First-principles data

[v2-sregTM] Hf4Zr4CN7 (space group Cm, no. 8), neutral O at an interstitial site, 48-atom supercell: density of states within about 0.4 eV of the Fermi level = 0.278 states/eV per atom
[MS1] Ca2Pt3AlGe4 (space group P-4m2, no. 115): density of states within about 0.4 eV of the Fermi level = 0.401 states/eV per atom
[r2SCAN] B1 indium(II) selenide, Li at the In position, 1 out of 16: density of states within about 0.4 eV of the Fermi level = 0.382 states/eV per atom
[r2SCAN+rVV10] CrTiZrN3 (space group I4mm): density of states within about 0.4 eV of the Fermi level = 0.359 states/eV per atom, spin polarisation near the Fermi level = -2.86 %, largest spin moment on one atom = 2.575 μB
[PBEsol] Ag4TeSe3S2 (space group Cm, no. 8): density of states within about 0.4 eV of the Fermi level = 0.383 states/eV per atom, energy of mixing from Ag2Te2S and Ag2Se2S in the C2/m structure = -5.813 meV/atom
[rVV10] lithium hexachloroiridate(IV) (Li2IrCl6) (space group R-3, no. 148): density of states within about 0.4 eV of the Fermi level = 0.595 states/eV per atom, spin polarisation near the Fermi level = -31.82 %, largest spin moment on one atom = 0.522 μB
[r2SCAN] rutile-type ruthenium oxide, F at the O position, 1 out of 16: density of states within about 0.4 eV of the Fermi level = 0.575 states/eV per atom
[LDA] Y4SiAsS2 (space group P2/m, no. 10) (remark: doubtful): density of states within about 0.4 eV of the Fermi level = 0.237 states/eV per atom